We ran PET-OMat-S (machine-learned potential) on PdCo (R-3m) (+2% uniaxial strain parallel to [0001]) and found that its cell volume per atom is 14 Å³/atom.